Computed values

Task: estimate the HISS result for a Si dangling bond (backed by three Si) near the interface of SiO2 on Si(001) (model 3) (0.8 Å into the Si from interface 2, total charge -1, reaction: Si-H + H in a bond of the channel → bare Si + H2) (remark: one path at one site in one model; the bonds that change differ from those named; the reactants have a lower arrangement; the same calculation in HSE06 missed its lab check).
Answer: energy of the initial state relative to the neutral dangling bond alone, H2 in the gas and an electron at the conduction edge of Si 0.11 eV